{"compound": "InGaZnO4", "space_group": "P2/m", "system": "vacancy of Ga, Ga and Zn ordered in rows, charge 0, spin 1/2, about C1 symmetry, nucleus: In with 6 O at 2.13 to 2.22 Å, 4.74 Å from the atom with the most spin", "method": "HSE", "remark": "the state is in doubt", "net spin within the atom's Voronoi cell [electrons]": 0.000}
{"compound": "the gas-phase dissociative electron attachment e⁻ + SnF2Br → SnF2⁻ + Br", "method": "PBE0-D3(BJ)//ωB97X-D3(BJ)", "remark": "not checked against measurements", "thermochemical threshold at 0 K [eV]": 0.07}
{"compound": "Re2Al", "space_group": "I4/mmm", "system": "off-center N on Al's site", "method": "GGA-PBEsol", "remark": "not checked against measurements", "ΔEf relative to the most stable N site (Re-rich limit set by E_f = 0 for a native defect) [eV]": 0.95, "ΔEf relative to the most stable N site (Al-rich limit set by E_f = 0 for a native defect) [eV]": 2.80, "formation energy above that of the most favorable N site, for chemical potentials at the middle of their allowed range [eV]": 1.88}
{"compound": "gaseous CoO⁺", "system": "quintet, cation of: cobalt monoxide", "method": "ωB97X-D3(BJ)", "Co–O separation [Å]": 1.627}
{"compound": "the gas-phase reaction BBr3(SMe2) → BBr3 + Me2S", "method": "a collision-limit estimate on ωB97M-V//PBE0-D3(BJ)", "remark": "not checked against measurements", "log10 of an upper bound on the high-pressure rate constant in s⁻¹ at 200 °C": 9.6, "log10 of an upper bound on the high-pressure rate constant in s⁻¹ at 300 °C": 11.1, "log10 of an upper bound on the high-pressure rate constant in s⁻¹ at 400 °C": 12.2}
{"compound": "AB-type thermal ALD of Al3Sc on Al/Sc-terminated Al3Sc(111) (A = ScCl3, B = Al(CH3CH(CH2)CH3)3)", "system": "doses: 10 Pa for 2 s then 100 Pa for 10 s, with 5 s purges", "method": "a mean-field microkinetic model on RPBE//rev-vdW-DF2 (worse than guessing on published processes)", "remark": "this model missed its lab check; no growth of Al3Sc; that may be false, as this functional puts deposition too far uphill", "net per-cycle Al growth at 400 °C [atoms/nm²]": 0.00, "net per-cycle Sc growth at 400 °C [atoms/nm²]": 0.00}
{"compound": "the gas-phase dissociative ionization e⁻ + Hf(OiPr)4 → Hf(OiPr)3 + OiPr⁺ (rearranged) + 2 e⁻", "method": "r2SCAN-D4//ωB97X-D3(BJ)", "remark": "not checked against measurements", "thermochemical threshold at 0 K [eV]": 10.64}
{"compound": "unsupported 8-cation-layer ZrO2 (011) slab cleaved from the monoclinic P21/c phase", "system": "with 2 × (O replaced by 2 F) on each face per 38 Å² cell", "method": "one-shot HSE06 on r2SCAN+rVV10 orbitals and geometries", "remark": "not checked against measurements; the k-mesh can miss a band edge", "χ (bulk CBM, two-surface average) [eV]": 4.99}
{"compound": "Pt(111) without adsorbates", "system": "one impact of a neutral 6.8 eV Xe atom, incident at 30° from the normal, on a line that passes 1.75 Å from Pt at the top and 1.50 Å from Pt at the top, slab at 0 K", "method": "r2SCAN molecular dynamics", "remark": "one trajectory, not a mean", "deepest penetration of the xenon projectile beneath the uppermost slab atom (negative if it stays above that atom) [Å]": -1.70, "projectile–Pt distance of closest approach [Å]": 2.23, "highest recoil energy among the slab's platinum atoms [eV]": 1.12}
{"compound": "SiF4 on the clean Ta-terminated (0001) surface of θ-TaN", "system": "coverage 1.12 per nm², intact", "method": "rev-vdW-DF2", "remark": "the surface is metastable, as it has a lower form; at best metastable, as a reacted form is lower in r2SCAN+rVV10", "shortest F(adsorbate)-Ta(surface) bond length [Å]": 2.21}
{"compound": "gas-phase reaction LaCp2Cl → LaCp2 + Cl", "method": "a collision-limit estimate on PBE0-D3(BJ)", "remark": "not checked against measurements", "log10 of an upper bound on the high-pressure rate constant in s⁻¹ at 200 °C": -41.7, "log10 of an upper bound on the high-pressure rate constant in s⁻¹ at 300 °C": -31.7, "log10 of an upper bound on the high-pressure rate constant in s⁻¹ at 400 °C": -24.7}
{"compound": "aqueous half-reaction [MoOCl2(H2O)3] + H⁺ + e⁻ ⇌ [MoCl2(OH)(H2O)3]", "method": "LC-ωPBE-D3(BJ)/SMD//B3LYP-D4 with no outer waters", "remark": "the same calculation in ωB97M-V/SMD missed its lab check; the method's mean absolute error on like measurements is 0.44 V", "standard redox potential (vs. SHE) [V]": 0.28}
{"compound": "the reaction Ni(cyclo[CCHCHCHCH])(NO)* → Ni(NO)* + cyclo[CCHCHCHCH]* on Ni-terminated δ-Ni2Si(100) (axes b < a < c)", "method": "harmonic transition-state theory on RPBE//rev-vdW-DF2", "log10(kf/s⁻¹) at 200 °C": 7.0, "log10(kf/s⁻¹) at 300 °C": 8.0, "log10(kf/s⁻¹) at 400 °C": 8.8, "log10 of the reverse rate constant in s⁻¹ at 300 °C, per site at unit coverages": 6.8}
{"compound": "removal of one chlorine atom from an isolated AsCl2Br molecule to leave AsClBr", "method": "r2SCAN-D4//ωB97X-D3(BJ)", "remark": "not checked against measurements", "bond dissociation energy at 0 K [eV]": 3.14}
{"compound": "o-HfO2 (Pca2₁, polar)", "system": "(011) film at +3% biaxial strain, uniform polarization reversal with the polar and spacer layers swapping roles", "method": "HSE06 on r2SCAN+rVV10 geometries", "computed band gap (at the transition state) [eV]": 6.76}
{"compound": "diamond cubic Si", "space_group": "Fd-3m", "system": "Ti migration by the interstitial mechanism, path: the lowest for long-range travel, charge +1", "method": "r²SCAN", "remark": "this method missed its lab check", "migration volume (positive if pressure raises the barrier) [Å3]": 8.8, "biaxial strain sensitivity of the activation energy for migration, (001) plane, tension positive, signed minimum over orientations [meV/%]": -73, "maximum ∂Em/∂ε_biax over orientations, (001) plane, tensile strain positive [meV/%]": -65, "minimum strain derivative of the migration barrier over orientations, uniaxial stress along [110] (tensile strain positive) [meV/%]": -75, "maximum strain derivative of the migration barrier over orientations, uniaxial stress along [110] (tensile strain positive) [meV/%]": 6}
{"compound": "bare (001) surface of C54-TiSi2", "system": "F atom (bonded to C, and to Ti of the surface; F-C 1.33 Å, F-surface Ti 2.41 Å) of intact adsorbed hexafluorobutadiene, coverage 0.64 per nm²", "method": "r2SCAN+rVV10", "remark": "the thin slab distorts; the surface is metastable, as it has a lower form; at best metastable, as a reacted form is lower", "height above the topmost non-hydrogen atom of the adsorbate-free surface [Å]": 2.3}
{"compound": "fluorinated wurtzite ZnO(10-10), with 11.9 F per nm²", "system": "ligand transfer F* + SiCl4 → Cl* + SiFCl3, which hands Cl to a top Zn atom (originally bonded to 4 F and 1 O), 1.34 nm² cell", "method": "ωB97M-V//r2SCAN+rVV10", "remark": "r2SCAN+rVV10 missed its lab check on barriers; the surface is metastable, as it has a lower form", "activation energy from the adsorbed state [eV]": 0.60, "apparent activation barrier relative to the separated reactants [eV]": 0.06, "reverse barrier from the adsorbed products [eV]": 1.56, "maximum energy climb along the path through desorption, from any state to a later one [eV]": 0.60}
{"compound": "α-cristobalite SiO2(101) surface with 4.9 single silanol groups per nm²", "system": "surface O atom (bonded to H and Si, and to B of the adsorbate; donating an H bond to O; level with the adsorbate-free surface's top heavy atom) beside intact adsorbed BH3, coverage 0.61 per nm²", "method": "r2SCAN ΔSCF on r2SCAN+rVV10 geometries", "remark": "its lab check passed, but had no case like this", "BE(O 1s) relative to E_vac of the surface prior to adsorption (single-line experimental calibration) [eV]": 539.86, "EB(O 1s) − EB(substrate O 1s) [eV]": 1.89, "initial-state part of BE(O 1s) − BE(substrate O 1s) [eV]": 1.56, "final-state contribution to the O 1s core-level shift relative to the substrate peak [eV]": 0.33}
{"compound": "B-tantala", "system": "Se_O defect, on the 8f site with 2 Ta neighbours at a mean 1.92 Å, with the pure elements as reservoirs", "method": "HSE", "remark": "not checked against measurements", "energy of defect formation with the Fermi level at the gap centre [eV]": 4.27, "energetically most favorable charge state, Fermi level halfway between VBM and CBM [e]": 4, "formation energy at the VBM for charge state +4 [eV]": -5.25, "formation energy at the VBM for charge state +2 [eV]": 0.19, "formation energy at the VBM for charge state 0 [eV]": 5.82}
{"compound": "hafnium", "space_group": "P6_3/mmc", "system": "I1-type BSF on (0001)", "method": "r²SCAN", "remark": "not checked against measurements", "planar fault energy [mJ/m²]": 201, "unrelaxed fault energy [mJ/m²]": 206}
{"compound": "amorphous In-Ga-O with In:Ga = 1:5", "system": "O atom (bonded to 4 Ga at 1.86 to 2.17 Å), defect-free, quenched sample 1", "method": "r2SCAN with semicore states", "remark": "such values missed their lab check; a learned potential made the glass", "¹⁷O quadrupole coupling constant (C_Q) [MHz]": -2.94}
{"compound": "OH-terminated wz-CoO(0001), 5.7 bridge-bonded OH per nm², a model for cobalt's native oxide", "system": "tetrakis(dimethylamido)molybdenum adsorbed, 1.40 nm² cell", "method": "transition-state theory on rev-vdW-DF2//r2SCAN+rVV10", "remark": "not checked against measurements; an electron probably moves on adsorption; includes a rearrangement of the surface; its electronic state is in doubt; this method nearly closes the oxide's gap", "Arrhenius activation energy Ea,des for desorption of the intact molecule, T = 250 °C [eV]": 1.98, "log10[k_des,mol (s⁻¹)] at 150 °C": -2.7, "log10[k_des,mol (s⁻¹)] at 250 °C": 1.9, "log10[k_des,mol (s⁻¹)] at 350 °C": 4.9, "log10[k_des,mol (s⁻¹)] at 450 °C": 7.1}
{"compound": "a 3-atom Cu cluster on TiN(111), with a full layer of NH in the places of the next N", "system": "unreacted with the surface", "method": "RPBE", "remark": "the same calculation in r2SCAN+rVV10 missed its lab check; a lower flat form between the capping groups may have been missed; an idealized termination", "energy of the heaped or upright form less the flat-lying form [eV]": -0.94}
{"compound": "wurtzite AlN containing 33.3 at.% dysprosium relative to total cations", "system": "stress-free, one quasi-random Al32Dy16N48 cell", "method": "r2SCAN+rVV10", "vL along c at constant D [km s⁻¹]": 6.85}
{"compound": "GaY3C", "space_group": "Pm-3m", "system": "r2SCAN structure", "method": "HSE06 + Boltzmann transport with a constant mean free path", "remark": "the same calculation in r2SCAN missed its lab check; its Fermi surface is small, so slight doping could change this greatly", "apparent charge-carrier density from the modulus of the mean Hall constant at 295 K [×10²² cm⁻³]": 0.0293, "Hall mobility per nm of mean free path at 295 K [cm2/V·s]": 7.80}
{"compound": "substitutional Cr–S vacancy complex, with Cr at the Mo site, in freestanding monolayer 2H-MoS2", "method": "r2SCAN+rVV10", "remark": "such values missed their lab check", "(−/2−) double acceptor level above the valence band [eV]": 2.46, "(−/2−) double acceptor level below the conduction band [eV]": -0.69, "(-1/-2) charge transition level relative to the vacuum level [eV]": -3.70}
{"compound": "Mg/Ti co-substituted wurtzite AlN with cation-site fractions of 8.33% Mg and 8.33% Ti", "system": "(0001) film at 0% biaxial strain, one quasi-random Al40Mg4Ti4N48 cell", "method": "r²SCAN", "remark": "the same calculation in r2SCAN+rVV10 missed its lab check", "thickness-extensional coupling factor squared, k_t² [%]": 9.4}
{"compound": "the reaction SiF2(CH3)2* → SiF2CH3* + CH3* on Mo(110)", "method": "rev-vdW-DF2", "remark": "this method missed its lab check; DFT didn't follow the whole path", "activation energy from the adsorbed reactant [eV]": 0.58, "apparent activation barrier, referenced to the gas-phase reactant [eV]": 0.13}
{"compound": "electron-impact fragmentation of Ir(O)H gas into the cation IrH⁺ and the atomic anion O⁻", "method": "B2GP-PLYP-D3(BJ)//ωB97X-D3(BJ)", "remark": "not checked against measurements", "thermochemical threshold at 0 K [eV]": 12.29}
{"compound": "uncovered (0001) face of ruthenium", "system": "C atom (in C2H5; bonded to 2 H and C, and to 2 Ru of the surface) of reacted GaEt3 (split into C2H5Ga (on Ru) and 2 × C2H5 (on Ru)), coverage 0.99 per nm²", "method": "r2SCAN on r2SCAN+rVV10 geometries", "remark": "other products may be lower", "Q_Bader of C (ground state) [e]": -0.28, "Bader atomic charge q(C) in the core-hole final state, hole charge counted [e]": -1.08, "core-hole-induced increase in the adsorbate's Bader electron count (overestimates CT)": 0.77}
{"compound": "4H-SiC", "system": "Er on C's site, 4H polytype, quasi-cubic (k) C site, charge +2, 1 unpaired electron, Er relaxed off the site, no free-carrier scattering, 1e20 defects/cm³, averaged over directions", "method": "PBEsol (partly with r2SCAN force constants) + T-matrix and Boltzmann transport", "remark": "the same calculation in r2SCAN missed its lab check on dopants that give free carriers; leaves out scattering by the defect's spin or reorientation; from a small supercell, whose images affect the defect strongly", "κL (300 K, defect mass perturbation only) [W m⁻¹ K⁻¹]": 130}